{"compound": "Pt2Si", "space_group": "I4/mmm", "system": "(110) surface, 16.7 Å slab, relaxed in the 1×1 cell, cut between atomic planes 1.39 Å apart, with Pt outermost on one side and Si on the other, on the side cut with Pt outermost, for the outermost Pt atom", "method": "DFT-r2SCAN", "outward displacement from the bulk site [Å]": -0.03, "lateral displacement from the bulk site [Å]": 0.00, "Bader charge [e]": -0.60, "shortest Pt-Si distance [Å]": 2.387}
{"compound": "C (carbon)", "space_group": "#227", "system": "O substitutional (O_C), net spin 1 μB at charge -1 and 0 μB at charge -2", "method": "DFT-HSE06", "remark": "such values missed their lab check", "emission width at 0 K (hole capture at charge -2) [eV]": 0.15}
{"compound": "amorphous Ga-Zn-O with Ga:Zn = 5:1", "system": "Zn atom (bonded to 4 O; 3.30 Å from the defect) at an O vacancy (charge +2; the missing O was bonded to 2 Ga and 1 Zn; nearest metals Zn at 2.2 Å, Ga at 2.4 Å, Ga at 2.9 Å, Zn at 3.3 Å and Ga at 3.3 Å)", "method": "HSE06 on r2SCAN geometries", "remark": "such values missed their lab check; a learned potential made the glass; includes a lasting rearrangement of the glass", "quadrupole coupling C_Q of ⁶⁷Zn [MHz]": 34.6}
{"compound": "amorphous oxide with a metal composition of In:Ga:Zn = 1:3:6", "system": "O atom (neighbours Zn at 2.03 Å (which has 4 O), In at 2.08 Å (5 O), Zn at 2.09 Å (5 O), In at 2.20 Å (6 O)), defect-free, quenched sample 5, 1 eV broadening, energy scale calibrated to ZnO's measured peak", "method": "r2SCAN with half a core hole", "remark": "such values missed their lab check; a learned potential made the glass", "onset of the O K-edge absorption (where the cross-section reaches 0.25 Mb) [eV]": 531.38, "centroid of the O K-edge absorption (over 528 to 548 eV) [eV]": 538.50, "peak energy of the O K-edge absorption (1st of 2 peaks) [eV]": 534.2, "peak energy of the O K-edge absorption (2nd of 2 peaks) [eV]": 538.5}
{"compound": "amorphous Al2O3 surface at a coverage of 7.2 OH per nm²", "system": "Ru atom (in a molecule with no bond to the surface; bonded to 7 C) of intact adsorbed tricarbonyl(1,3-cyclohexadiene)ruthenium, coverage 0.90 per nm²", "method": "r2SCAN+rVV10", "remark": "one small patch, and a learned potential made the glass; the surface is metastable, as it has a lower form", "shortest bond length Ru-C [Å]": 1.89, "longest bond length Ru-C [Å]": 2.24, "height above the adsorbate-free surface's top heavy atom [Å]": 1.6}
{"compound": "monoclinic hafnia", "space_group": "#14", "system": "vacancy–Y complex (V_O–Y_Hf), on the O site with 3 Hf neighbours at a mean 2.08 Å, net spin 0 μB at charge +1 and 1 μB at charge 0, in a metastable form at charge 0", "method": "DFT-r2SCAN", "remark": "such values missed their lab check", "relaxation energy (charge +1, from the geometry of charge 0) [eV]": 1.22, "Huang Rhys factor (charge +1, from the geometry of charge 0)": 39, "effective phonon energy (charge +1, along the +1/0 configuration coordinate) [meV]": 26, "relaxation energy (charge 0, from the geometry of charge +1) [eV]": 1.23, "Huang Rhys factor (charge 0, from the geometry of charge +1)": 38, "effective phonon energy (charge 0, along the +1/0 configuration coordinate) [meV]": 28}
{"compound": "amorphous oxide with a metal composition of In:Ga:Zn = 1:1:2", "system": "Ga atom (with a share of the trapped electrons; neighbours O at 1.86, 1.87 and 1.95 Å; nearest metal In at 2.58 Å; 2.98 Å from the defect) at interstitial H (charge -1; as a hydroxyl; nearest metals Zn at 2.5 Å, Ga at 2.5 Å, Zn at 2.6 Å, Ga at 2.7 Å and Zn at 2.8 Å)", "method": "HSE06 on r2SCAN geometries", "remark": "such values missed their lab check; a learned potential made the glass; metals trap two of the electrons, and in HSE06 such forms are almost never as stable as charge +1; includes a lasting rearrangement of the glass", "quadrupole coupling C_Q of ⁷¹Ga [MHz]": 19.7, "field-gradient asymmetry η": 0.57}
{"compound": "uncovered (110) face of molybdenum", "system": "surface Mo atom (bonded to H and 10 Mo, and to Si of the adsorbate; level with the adsorbate-free surface's top heavy atom; one of 2 alike) beside intact adsorbed SiH3, coverage 0.89 per nm²", "method": "PBEsol ΔSCF on r2SCAN+rVV10 geometries", "remark": "its lab check passed, but had no case like this; at best metastable, as a reacted form is lower", "core-level Mo 3d5/2 binding energy (from the Fermi level, calibrated to one measured line) [eV]": 227.65, "core-level Mo 3d5/2 binding-energy shift (relative to the substrate's own line) [eV]": -0.25}
{"compound": "TaN", "space_group": "P-6m2", "system": "free-standing 1.3 nm thick (0001) film, 9 atomic layers, both faces Ta-terminated, with 6.7 H atoms/nm² adsorbed in an ordered layer on the top face, 300 K, current along [11-20], by projection on atomic spheres", "method": "DFT-r2SCAN", "remark": "a slightly lower magnetic state may exist", "share of the ballistic conductance (layer 6 from the top, N) [%]": 0.2, "share of the ballistic conductance (layer 7 from the top, Ta) [%]": 7.0, "share of the ballistic conductance (layer 8 from the top, N) [%]": 3.3, "share of the ballistic conductance (layer 9 from the top, Ta) [%]": 75.8}
{"compound": "amorphous SiO2 after drying, with 1.4 free OH/nm² and exposed, strained Si centers", "system": "N atom (bonded to 2 C and Si, and to Si of the surface) of intact adsorbed SiH2(NEt2)2, coverage 0.69 per nm²", "method": "r2SCAN ΔSCF on r2SCAN+rVV10 geometries", "remark": "its lab check passed, but had no case like this; one small patch, and a learned potential made the glass; the surface is metastable, as it has a lower form; at best metastable, as a reacted form is lower", "core-level N 1s binding energy (from the vacuum level of the adsorbate-free surface, calibrated to one measured line) [eV]": 405.86}
{"compound": "transition state of the gas-phase ligand exchange SiH(N(CH3)2)3 + BH3 → SiH2(N(CH3)2)2 + BH2N(CH3)2", "system": "singlet path", "method": "ωB97X-D3(BJ)", "Si-N distance (breaking bond) [Å]": 2.51, "Si-N Mayer bond order (breaking bond)": 0.19, "B-H distance (breaking bond) [Å]": 1.41, "B-H Mayer bond order (breaking bond)": 0.38, "Si-H distance (forming bond) [Å]": 1.56, "Si-H Mayer bond order (forming bond)": 0.56}
{"compound": "yttrium aluminum nitride YAl3N4", "space_group": "#8", "system": "interstitial Ru atom (Ru_i), an ordered alloy", "method": "DFT-r2SCAN", "remark": "the guest may have taken a host atom's site", "distance from the Ru atom to its nearest neighbour, N (charge +1) [Å]": 1.94}
{"compound": "Ge (germanium)", "system": "O–N complex (O_i–N_Ge), at the measured lattice, charge 0, spin 1/2, about C1 symmetry, nucleus: Ge with 4 Ge at 2.45 Å, 4.03 Å from the atom with the most spin, the lower in isotropic coupling's size of 2 such", "method": "r2SCAN on HSE06 geometries", "remark": "rough, as it's sensitive to the k-mesh; the isotropic part lacks core polarization", "isotropic ⁷³Ge hyperfine coupling a [MHz]": -11.8, "axial ⁷³Ge hyperfine coupling b (A∥ = a + 2b) [MHz]": -2.18}
{"compound": "dissociation of adsorbed IrCl(CO)3 into adsorbed Ir(CO)3 and Cl on C2H5-precovered Ir(111) (3.9 C2H5 per nm²)", "system": "1.03 nm² cell", "method": "harmonic transition-state theory on optB88-vdW//rev-vdW-DF2", "remark": "the same calculation in rev-vdW-DF2 missed its lab check on clean surfaces' barriers; the saddle has no imaginary mode on a rigid slab; may be too fast, as any rise to the separated fragments isn't counted", "log10 of the reaction probability per collision from the gas (300 °C, if the layer doesn't block it)": 0.0}
{"compound": "V_O near the a-SiO2/β-Ga2O3(-201) interface", "system": "6.1 Å into the β-Ga2O3 from interface 2, at a site bonded to 4 Ga, Fermi level at the VBM of β-Ga2O3, against O2 molecules", "method": "DFT-r2SCAN", "remark": "one site in one model; not checked against measurements", "formation energy (charge +1) [eV]": 2.84, "formation energy (charge 0) [eV]": 4.60}
{"compound": "clean AlN(10-10)", "system": "ordered monolayer of the carboxylic acid C7HF5O2 (R-COOH → RCOO* + H*, R = pentafluorophenyl, H* on a surface anion), 3.24 molecules per nm², 2 per cell", "method": "BEEF-vdW on rev-vdW-DF2 geometries", "remark": "not checked against measurements", "reaction energy per molecule (from the uncoated surface and the gas, negative if favourable) [eV]": -4.79}